{"formula": "Cd₄STe₃", "sg": "Amm2", "xc": "r²SCAN", "lowest Γ-point phonon frequency excluding acoustic modes (imaginary reported as negative) [cm⁻¹]": 27.70, "lattice thermal conductivity (κxx + κyy + κzz)/3 at 300 K [W/m-K]": 3.880, "Tr(κL)/3 at 300 K with zero isotopic mass variance [W/m-K]": 3.932}
{"formula": "TiPt₄Al₃", "sg": "I4/mmm", "xc": "N12", "lowest Γ-point phonon frequency excluding acoustic modes (imaginary reported as negative) [cm⁻¹]": 43.05}
{"formula": "Ir₂CuZn₃", "sg": "Cmmm", "xc": "PET-OMAD-S (machine-learned potential)", "lowest Γ-point phonon frequency excluding acoustic modes (imaginary reported as negative) [cm⁻¹]": 59.81}
{"formula": "CaNi₂Al", "sg": "R-3m", "xc": "PET-OMat-S (machine-learned potential)", "lowest Γ-point phonon frequency excluding acoustic modes (imaginary reported as negative) [cm⁻¹]": 113.0}
{"formula": "WZn₂Ag", "sg": "P4/mmm", "xc": "HSE", "lowest Γ-point phonon frequency excluding acoustic modes (imaginary reported as negative) [cm⁻¹]": 71.09}
{"formula": "InAl₂AsSb₂", "sg": "P3m1", "case": "at the lattice parameters of InGa₂AsSb₂", "xc": "MACE-MPA-0 (machine-learned potential)", "lowest Γ-point phonon frequency excluding acoustic modes (imaginary reported as negative) [cm⁻¹]": 40.64}
{"formula": "Cu₄S₃O", "sg": "I-42m", "case": "under 7.5 GPa pressure", "xc": "PET-MAD-S 1.6 (machine-learned potential)", "lowest Γ-point phonon frequency excluding acoustic modes (imaginary reported as negative) [cm⁻¹]": 96.84}
{"formula": "rock-salt InP", "case": "under biaxial strain of -0.5% in the (110) plane", "xc": "GFN1-xTB (tight binding)", "lowest Γ-point phonon frequency excluding acoustic modes (imaginary reported as negative) [cm⁻¹]": 236.3}
{"formula": "Mg₂AgAlSe₄", "sg": "I-42m", "case": "(001) plane strained biaxially by +2.4%, remaining dimensions unchanged", "xc": "GGA-PBEsol", "lowest Γ-point phonon frequency excluding acoustic modes (imaginary reported as negative) [cm⁻¹]": 48.23, "average electronic part of the relative permittivity": 5.852, "polarization-averaged long-wavelength refractive index": 2.419, "optical anisotropy Δn (ne − no)": -0.072}
{"formula": "Sc3InN4", "sg": "Pmmm", "case": "+1.2% biaxial strain in the (010) plane", "xc": "GGA-PBEsol", "lowest Γ-point phonon frequency excluding acoustic modes (imaginary reported as negative) [cm⁻¹]": 115.1}
{"formula": "InGa₂Sb₃", "sg": "Imm2", "xc": "PET-OMat-S (machine-learned potential)", "lowest Γ-point phonon frequency excluding acoustic modes (imaginary reported as negative) [cm⁻¹]": 43.68, "lattice thermal conductivity (κxx + κyy + κzz)/3 at 300 K [W/m-K]": 10.42, "Tr(κL)/3 at 300 K with zero isotopic mass variance [W/m-K]": 10.50}
{"formula": "TaVMoRu", "sg": "P4mm", "case": "+1.5% biaxial strain in the (100) plane", "xc": "PET-MAD-S 1.6 (machine-learned potential)", "lowest Γ-point phonon frequency excluding acoustic modes (imaginary reported as negative) [cm⁻¹]": 120.7}
{"formula": "MgZn₃Se₄", "sg": "P-43m", "xc": "MACE-MPA-0+D3(BJ) (machine-learned potential)", "lowest Γ-point phonon frequency excluding acoustic modes (imaginary reported as negative) [cm⁻¹]": 57.07}
{"formula": "InAlTe₃", "sg": "P2₁/m", "case": "at the lattice parameters of BiAlTe₃", "xc": "PET-OMAD-S+D3(BJ) (machine-learned potential)", "lowest Γ-point phonon frequency excluding acoustic modes (imaginary reported as negative) [cm⁻¹]": 33.74}
{"formula": "Mo₂N", "sg": "R-3m", "xc": "HISS", "lowest Γ-point phonon frequency excluding acoustic modes (imaginary reported as negative) [cm⁻¹]": 123.6}
{"formula": "MgCdZnO₃", "sg": "P-3m1", "case": "-3% strain applied along the [0001] axis", "xc": "r2SCAN+D4", "lowest Γ-point phonon frequency excluding acoustic modes (imaginary reported as negative) [cm⁻¹]": 66.29, "average electronic part of the relative permittivity": 4.384, "polarization-averaged long-wavelength refractive index": 2.094}